Calculated properties

| compound | space group | theory | total magnetic moment per atom [μB per atom] |
|---|---|---|---|
| orthorhombic IrNi$_3$Cu$_4$ | Cmm2 | r2SCAN+rVV10 | 0.27 |